DFT results

Within r2SCAN, Fe6Cu3PdNi2 (#123) is found to have an average DOS within approximately ±0.4 eV of the Fermi level of 0.596 states/eV per atom, a spin polarization around the Fermi energy of -57.33 % and a maximum local spin moment of 3.091 μ_B. YNi4B (#191) (under 2.5 GPa) was studied in r2SCAN, where its average DOS within approximately ±0.4 eV of the Fermi level equals 0.546 states/eV per atom. Within LDA (VWN), Mo3AlC2 (#194) (using the Mo3GaC2 cell parameters) is found to have an average DOS within approximately ±0.4 eV of the Fermi level of 0.709 states/eV per atom. Within PBEsol, La2SbSe (P4/mmm) is found to have an average DOS within approximately ±0.4 eV of the Fermi level of 0.463 states/eV per atom and a ΔE relative to the R-3m configuration of 17.59 meV/atom.